{"formula": "diffusion of the pair of substitutional Cr and a vacancy on Al sites along the (01-12) twin boundary in corundum Al2O3", "case": "charge -3", "xc": "DD-PBE0", "remark": "not checked against measurements; no finite-size charge correction", "migration barrier (along [2-1-10]) [eV]": 1.71, "migration barrier (along [01-1-1]) [eV]": 2.37, "migration barrier in the easiest direction minus the bulk's [eV]": -1.32}
{"formula": "amorphous In-Ga oxide (In:Ga = 1:5)", "case": "O atom (bonded to 2 In and 1 Ga; 2.73 Å from the defect) at an O vacancy holding one H (charge -1; as H on metal; the missing O was bonded to 3 Ga; nearest metals Ga at 1.8 Å, Ga at 1.9 Å, Ga at 2.2 Å, Ga at 3.3 Å and Ga at 3.9 Å)", "xc": "LAK on r2SCAN geometries", "remark": "such values missed their lab check; a learned potential made the glass; metals trap two of the electrons, and in HSE06 such forms are almost never as stable as charge +1", "quadrupole coupling C_Q of ¹⁷O [MHz]": 5.35}